First-principles data

Crystal	Symmetry	System	Method	Remark	Result
Mo(110)-(2×1) with 0.5 ML of O in threefold hollow sites	-	C atom (bonded to H and 2 C; C-C 1.39 to 1.46 Å) of intact adsorbed MgCp2, surface concentration Γ = 0.89 nm⁻²	r2SCAN+rVV10	partly dissociated, with a bond stretched by over 18%	d(C–H) 1.08 Å; vertical offset Δz from the highest non-H atom of the pre-adsorption surface 1.7 Å
monoclinic (P21/c) ZrO2 with Gd on 12.5% of the cation sites, Si on 6.25% of the cation sites and compensating vacancies on 3.12% of the O sites	-	stress-free, one quasi-random Zr26Gd4Si2O62 cell	r2SCAN+rVV10	-	average dynamical charge of Gd, Born (transverse) 4.01 e; average dynamical charge of Zr, Born (transverse) 5.20 e; average dynamical charge of Si, Born (transverse) 3.85 e; average dynamical charge of O, Born (transverse) -2.56 e
the reaction Co(cyclo[CCHCHCHCH])* → Co* + cyclo[CCHCHCHCH]* on Co/Si-terminated CoSi(100) precovered with 15.4 Si per nm²	-	1.17 nm² cell	optB88-vdW//rev-vdW-DF2	this method puts whole depositions too far uphill; the surface itself rearranges; the layer rearranges into a higher form than its reference, and a lower one may exist	reaction energy with each species adsorbed separately -0.51 eV
Sr4Ti3O10 (Ruddlesden-Popper)	-	(001) film at -1% biaxial strain, space group Cmce, the ideal Ruddlesden-Popper cell's axes a ≤ b, single domain at 0 K and fixed strain	LDA	the same calculation in r2SCAN+rVV10 missed its lab check	lowest principal static dielectric constant 40.0; principal static dielectric constant ε2 (ε1 ≤ ε2 ≤ ε3) 103; maximum static dielectric eigenvalue ε_max 106
amorphous TiO2 with 4.1 OH per 100 Å² of surface	-	reaction MoCl5 → MoCl4* + Cl* at a full inhibitor layer of acetic acid (bound by AcOH + OH* → C2H3O2* + H2O; 4.1 per nm²), less one molecule per cell,, 1.46 nm² of surface per supercell	HSE06-D3(BJ)//r2SCAN+rVV10	not checked against measurements; one patch of a glass that a learned potential made	ΔETS (vs. separated reactants) -0.52 eV; reaction barrier from the adsorbed state 0.86 eV; transition-state energy difference between the inhibited and uninhibited surfaces (inhibited − uninhibited, each at its best site) 1.05 eV; ΔE_rxn (separated reactants → adsorbed products) -0.82 eV
gas-phase reaction GaMe2F → GaMe2 + F	-	-	PBE0-D3(BJ)	not checked against measurements	enthalpy of bond dissociation at 298 K 551.0 kJ mol⁻¹; reaction entropy at 298 K and 1 bar 133 J/(mol K)
gas-phase reaction BH2OH → BHO + H2	-	-	transition-state theory on r2SCAN-D4//PBE0-D3(BJ) with Lindemann falloff	the same calculation in ωB97M-V missed its lab check on main-group rates	log10(k/s⁻¹) at 300 °C and 100 Pa N2 -8.2
β-Si3N4(0001) with 6.0 OH/nm² and 6.0 NH/nm²	-	reaction O-H* + RuO4 → O-RuO3(OH)*, 1.50 nm² supercell, gas pressure 10 Pa	transition-state theory on rev-vdW-DF2//r2SCAN+rVV10	this method missed its lab check on sticking probabilities; the product can fall back, so it assumes a further step that takes 1 s; the slab has a lower form	log10 of net reaction events per site per second at 150 °C, disregarding competing reactions -20.7; log10 of net reaction events per site per second at 250 °C, disregarding competing reactions -19.1; log10 of net reaction events per site per second at 350 °C, disregarding competing reactions -18.0; log10 of net reaction events per site per second at 450 °C, disregarding competing reactions -17.2
clean W(110)	-	methoxo(methyl)bis(methylcyclopentadienyl)hafnium adsorbed on a full inhibitor layer of acetic acid (bound by AcOH → C2H3O2* + ½ H2; 7.4 per nm²), 1.48 nm² of surface per supercell	rev-vdW-DF2//r2SCAN+rVV10	not checked against measurements; its electronic state is in doubt	energy change on adsorption of the intact molecule (negative if bound) -0.54 eV
tetragonal TaAs (tantalum arsenide)	I4_1md	free-standing 1.21 nm thick (100) film, 7-monolayer film, J ∥ [001], 300 K	r2SCAN	not checked against measurements; magnetic here, unlike the bulk, perhaps spuriously; functionals differ widely on its moments	conductance per unit width in the ballistic limit 1.59 G₀/nm; ballistic conductance normalised to cross-sectional area 0.102 ×10¹⁵ S/m²; ballistic conductance per unit area relative to bulk 5.52; bulk-normalized conductivity (CRTA, same τ as bulk) 3.42; relative contribution of the majority spin channel to the total ballistic conductance 51 %
H interstitial in amorphous Ga-Zn-O (Ga:Zn = 2:1)	-	site-averaged value	HSE06 (relaxed in HSE06)	a learned potential made the glass; not checked against measurements; leaves out levels buried in the valence band, so may be too shallow; some of its traps are shallow in r2SCAN, and may ionise in a larger cell	filled Kohn-Sham defect level relative to the conduction band minimum (charge -1, as a hydroxyl beside two trapped electrons) -1.71 eV
NH2NH on the (111) surface of copper	-	-	optB88-vdW//rev-vdW-DF2	the same calculation in rev-vdW-DF2 missed its lab check	formation energy ΔEf with respect to gaseous NH3 and H2 1.34 eV
cubic Ca3Pb	Pm-3m	-	r2SCAN	the lattice has imaginary phonons at 295 K in one or more functionals	unit-cell parameter a 5.041 Å
Ru(0001) + 1.0 Cl nm⁻² (terrace)	-	etch step *RuO2 + *Cl → RuO2Cl(g) (the Ru is an adatom, and takes Cl from the terrace), periodic surface cell, 1.01 nm² in area	r2SCAN+rVV10	not checked against measurements	ΔE_rxn with the product adsorbed in its lowest-energy form found 0.63 eV
atomic H on the ferromagnetic Ni(111) surface	-	H areal density 2.1 nm⁻², minimum-energy site	rev-vdW-DF2	-	vibrational wavenumber of H in the frozen host (lowest of its three modes) 858 1/cm; H vibrational frequency (second highest of three modes, frozen lattice) 861 1/cm; vibrational wavenumber of H in the frozen host (highest of its three modes) 1130 1/cm
rhombohedral YOF	R-3m	interstitial As	r2SCAN with HSE06 band edges	a lower state may be missing; the host's gap may be too narrow	transition level (+/−) above Ev 3.72 eV; transition level (+/−) below Ec 2.92 eV
reactant complex of the gas-phase reaction CH3C(O)OH + SiH(NH2)3 → H2 + Si(NH2)3(OC(O)(CH3))	-	singlet; second reactant: a molecular model of a hydride on nitride; surface modeled: silicon nitride	PW6B95-D3(BJ)//ωB97X-D3(BJ)	not checked against measurements	H_rel (298 K, separated reactants as zero) -40.5 kJ mol⁻¹
alpha-beryllium oxide	-	(V(O) + H(i)) complex, charge -1, atom: Be with 1 H at 1.36 Å and 3 O at 1.70 to 1.81 Å, 1.4 Å from the defect	PBEsol ΔSCF on r2SCAN geometries	such values missed their lab check, which had only other elements	Be 1s core-level binding energy shift from the defect-free crystal -1.33 eV
Si2N2O	Cmc21	Ge on Si's site, charge 0	r2SCAN	-	net Bader charge of one oxygen atom located 3.3 Å from the centre of the defect -1.65 e; net Bader charge of one nitrogen atom located 3.5 Å from the centre of the defect -2.33 e; net Bader charge of one nitrogen atom located 4.4 Å from the centre of the defect -2.33 e
elementary step Ta(NH2)Br5* → Ta(NH)Br5* + H* on the N-terminated (10-11) surface of ε-phase TaN	-	-	r2SCAN+rVV10//rev-vdW-DF2	this method puts whole depositions too far uphill	reaction energy with each species adsorbed separately -1.54 eV
organosilicate glass (SiCOH) with two methyl groups to three Si (modelled as Si27C18O45H54)	-	one NO molecule, at one cell's bottleneck, centred 1.87 Å from the nearest atom of the undisturbed glass, closest contact O to H 2.32 Å, at the transition state	r2SCAN+rVV10	the glass is a bond-switching model; the search can miss sites where the gas takes an electron or reacts	rigid-host harmonic ω_max of the guest 1970 1/cm; 2nd highest harmonic frequency of the guest (host atoms fixed) 190 1/cm; 3rd highest harmonic frequency from the guest-only partial Hessian 180 1/cm; rigid-host harmonic frequency ω of guest mode 4 (in descending order of frequency) 130 1/cm; rigid-host harmonic frequency ω of guest mode 5 (in descending order of frequency) 130 1/cm
perovskite CaTiO3 with 2 Ti replaced by Hf in a supercell of 8 formula units	-	SG P21, 1 SQS cell, unstressed, pc axes a ≤ b ≤ c	LDA	not checked against measurements; includes local shifts around the defects	average Ti polar off-centering along a 0.000 Å; average polar displacement of Ti along b 0.008 Å; mean Ti polar displacement along the c axis 0.000 Å; P_ionic from formal oxidation states 0.5 μC/cm²
an extra Na atom in densified amorphous SiO2	-	charge +1, mean over cells	r2SCAN	not checked against measurements; the glass is a bond-switching model	activation barrier for moving 10 Å from the ground-state site 0.95 eV
the reaction RhCp(CO)2* + O* → RhCp(CO)* + CO2* on Rh(111)	-	-	harmonic transition-state theory on r2SCAN+rVV10//rev-vdW-DF2	the same calculation in rev-vdW-DF2 missed its lab check on barriers; a lower path, on which other bonds change too, may exist; the slab's lower magnetic state isn't used	200 °C forward rate constant per site at unit coverages, log10(k/s⁻¹) -2.0; 300 °C forward rate constant per site at unit coverages, log10(k/s⁻¹) 0.6; 400 °C forward rate constant per site at unit coverages, log10(k/s⁻¹) 2.4; log10 of the backward rate constant in site⁻¹ s⁻¹ at 300 °C and unit coverages 2.1
orthorhombic HfO2 (hafnium oxide)	Pca2_1	interstitial Ru (Ru(i)) diffusion, path: the lowest for long-range travel along one line, charge +1	r2SCAN	a rival form or path lies close; the supercell may bias an open shell's anisotropy; a loosely converged saddle; a doubtful electronic state; not checked against measurements	Em(ΔV/V0 = -1.5%, hydrostatic strain) 2.512 eV; Em(ΔV/V0 = +1.5%, hydrostatic strain) 2.424 eV; Em at +2% biaxial (001) in-plane strain 2.427 eV; hopping barrier at ε = -1% under uniaxial stress σ ∥ [100] 2.532 eV; hopping barrier at ε = +1% under uniaxial stress σ ∥ [100] 2.477 eV
the fourth transition state in the aqueous cleavage of the Si-N bond of Si(NH2)3-NHSi(NH2)3 (a cluster model of silicon nitride) by HF2⁻	-	3 further explicit waters, etchant at 1 mol/L, associative path; at this point: Si-N breaks	ωB97M-V/SMD//B3LYP-D4	-	Wiberg bond order between the central Si and the leaving N 0.20; IAO charge on the central Si atom 1.79 e; IAO partial charge of the leaving nitrogen atom -0.99 e
a-InGaZnO4	-	O atom (bonded to 3 In, 1 Ga and 1 Zn; 3.89 Å from the defect) at interstitial H (charge +1; as a hydroxyl; nearest metals Zn at 2.2 Å, Ga at 2.4 Å, In at 2.7 Å, Ga at 2.8 Å and In at 2.9 Å)	r2SCAN	such values missed their lab check; a learned potential made the glass	¹⁷O C_Q 0.88 MHz; quadrupole asymmetry parameter η 0.30
SiClI3* → SiI3* + Cl* on the Si-terminated NbSi2(10-12) surface	-	-	harmonic transition-state theory on r2SCAN+rVV10//rev-vdW-DF2	the same calculation in rev-vdW-DF2 missed its lab check on barriers; the path may rise further; only an estimate, as no saddle converged	200 °C forward rate constant, log10(k/s⁻¹) 10.7; 300 °C forward rate constant, log10(k/s⁻¹) 11.1; 400 °C forward rate constant, log10(k/s⁻¹) 11.3; log10 of the backward rate constant in site⁻¹ s⁻¹ at 300 °C and unit coverages -1.5; base-10 logarithm of the reactive sticking coefficient at 300 °C -0.2
the reaction CNH2* → CNH* + H* on Hf/N-terminated HfN(100)	-	-	optB88-vdW//rev-vdW-DF2	not checked against measurements; the program warned about an electronic state	reaction energy with each species adsorbed separately -1.08 eV
reaction Mo(N(CH3)2)2* → Mo(CH3NCH2)(N(CH3)2)* + H* on Mo/N-terminated β-Mo2N(001)	-	-	RPBE//rev-vdW-DF2	this method puts whole depositions too far uphill	reaction energy with each species adsorbed separately -0.21 eV
gas-phase dissociative attachment (e + ZrF3(NH2) → NH2⁻ + ZrF3)	-	-	CCSD(T)//ωB97X-D3(BJ)	not checked against measurements	minimum energy thermochemically required for the reaction at 0 K 3.65 eV
N vacancy in TaN(001)/m-HfO2(001)/TaN(001)	-	4.2 Å deep in the electrode from interface 1, site with 6 Ta nearest neighbours, areal density 7.5×10¹³ cm⁻²	r2SCAN	one site in one model; only its sign was checked against measurements	electron barrier shift (positive for an increase in effective work function) -0.02 eV